First-principles data

According to DFT-LDA, C6H2F2N2O (P2_12_12_1, No. 19) has a calculated smallest direct gap of 2.228 eV.

According to HSE06+D3(BJ), C17H22B10 (P-1, No. 2) (at 1.5 GPa) has a calculated smallest direct gap of 2.730 eV.

At the HSE06+D3 level, C3H12InN (R3m, No. 160) shows a calculated smallest direct gap of 6.188 eV.

At the WC level, LuYC3N6 (R3, No. 146) (on the lattice of LuScC3N6) shows a calculated smallest direct gap of 3.881 eV.

According to evGW0@r2SCAN, Ba3VN3 (Cmcm) has a calculated smallest direct gap of 0.325 eV.

At the r2SCAN meta-GGA level, In2O3 (indium oxide) (C2/m, No. 12) (at 4 GPa) shows a calculated smallest direct gap of 1.421 eV. Measurements on In2O3 (cubic, Ia-3) at ambient pressure find a band gap of 2.8 eV (direct).

According to r2SCAN meta-GGA, SrGeF6 (Fm-3m, No. 225) has a calculated smallest direct gap of 7.293 eV.

According to r2SCAN+D3(BJ), GeIBr2 (C2/m) has a calculated smallest direct gap of 2.594 eV.

According to HSE06 hybrid DFT, K3AsP2 (C2/c, No. 15) (-0.8% uniaxial strain along [100]) has a calculated smallest direct gap of 1.148 eV.

According to HSE06 hybrid DFT, Be3CdHg3S7 (R3m) (+1% uniaxial strain along [0001]) has a calculated smallest direct gap of 1.111 eV.

According to rSCAN, chalcopyrite AgInSe2 (I-42d) (+2.4% uniaxial strain along [001]) has a calculated smallest direct gap of 0.365 eV. Measurements on unstrained AgInSe2 (chalcopyrite, I-42d) find a band gap of 1.24 eV.

According to r2SCAN0, MgTiS3 (magnesium titanium sulfide) (C2/c, No. 15) (on the lattice of MgSiS3) has a calculated smallest direct gap of 3.179 eV.

According to evGW0@r2SCAN, weberite-type NbLa3O7 (Pnma, No. 62) (+2.4% biaxial strain in the (100) plane) has a calculated smallest direct gap of 5.098 eV.

According to GGA-PBEsol, Sn3Mg4GeP8 (P1, No. 1) has a calculated smallest direct gap of 1.420 eV.

At the PBE0 level, Cs2Na2HfSe4 (cesium sodium hafnium selenide) (C222, No. 21) (on the lattice of Cs2Na2HfTe4) shows a calculated smallest direct gap of 4.008 eV.

According to GLLB-SC, C7H3IN4 (P2_1, No. 4) has a calculated smallest direct gap of 3.942 eV.